[DFT-r2SCAN] HfAlB4 (Pbam): volumetric mass density = 7.44 g/cc, energy relative to competing phases = 145 meV atom⁻¹, E_coh = 6.21 eV/atom, DOS at the Fermi level = 0.16 per eV per atom
[DFT-r2SCAN] Co3RhSi2 (P21/m): magnetization M = 0.48 Bohr magnetons per atom
[DFT-r2SCAN] HoRh3B2 (P6/mmm) (remark: 4f moments left out): magnetization M = 0.00 Bohr magnetons per atom
[DFT-r2SCAN] aluminium phosphate (AlPO4) (P21/c): bulk modulus B0 = 56 GPa; vs lab value: AlPO4 (berlinite, P3121): bulk modulus 36 GPa (single crystal, isothermal, K' assumed 4, diamond anvil cell XRD)
[DFT-r2SCAN] Y4B (Cmcm): volumetric mass density = 4.50 g/cc, energy relative to competing phases = 83 meV atom⁻¹, E_coh = 4.64 eV/atom, DOS at the Fermi level = 0.91 per eV per atom
[DFT-HSE06] Lu2ScCr6N9 (R-3): formation energy per atom = -1.12 eV/atom
[DFT-r2SCAN] MnRhB (Pnma), (101) facet: γ_surf = 1.94 J m⁻²
[DFT-r2SCAN] SrLaAl (P-4m2): formation energy per atom = -0.28 eV/atom
[r2SCAN+rVV10] HgGeBi2 (I-42d): calculated electronic band gap = 0.00 eV
[r2SCAN+rVV10] Cu5AlO3S (P1): formation energy per atom = -1.10 eV/atom
[DFT-r2SCAN] Li2Mg4BeSe6 (I-4), (112) surface: γ_surf = 0.35 J m⁻²
[DFT-r2SCAN] AlB2-type ZrB2 (P6/mmm), (10-11) surface: work function Φ = 4.09 eV; vs lab value: ZrB2 (P6/mmm): work function 3.67 eV (extrapolated to 0 K; increases linearly with temperature, thermionic emission)
[r2SCAN+rVV10] Cu2Mn2WTe6 (P-421m): V/N = 28.1 Å3/atom
[r2SCAN+U] ScMoO3 (R-3): largest atom-resolved magnetic moment = 1.73 μB, magnetization = 0.00 T, E(lowest non-FM order) − E(FM) = -169 meV per magnetic atom
[r2SCAN+rVV10] NdFeTe3 (P4/nmm): volumetric mass density = 6.71 g/cc, energy relative to competing phases = 58 meV atom⁻¹, DOS at the Fermi level = 0.17 per eV per atom
[DFT-r2SCAN] Gd3In5O12 (Ia-3d): energy of the lowest non-altermagnetic order relative to the lowest altermagnetic order = 0.0 meV per magnetic atom